excess helium atom in a-MoN, in one cell, at the highest saddle of the easiest endless path, with nearby atoms Mo 1.89, N 1.92, N 2.14, N 2.16, Mo 2.19, Mo 2.30, Mo 2.32 Å away by r2SCAN (remark: a learned potential made the glass) => Bader charge of He -0.10 e, rough partial volume of He 4.5 Å³, largest displacement of a host atom (one of N) 0.34 Å